DFT results

Crystal & Symmetry & Method & Volume [Å³ per atom] \\
\hline
Sc4FeSeS2 & P2/m & SevenNet-l3i5 (machine-learned potential) & 19 \\